Simulation summary

| formula | symmetry | case | theory | remark | density [g/cm³] | volume change from the perfect crystal with as many sites (uncertain by 0.5 points or more) [%] |
|---|---|---|---|---|---|---|
| cubic NiSi<sub>2</sub> | No. 225 | Cl randomly substituted for Si, 5.8 per 100 lattice sites, or 9% of the Si sites | PBEsol | many defects may have changed form on relaxing | 4.73 | 4.0 |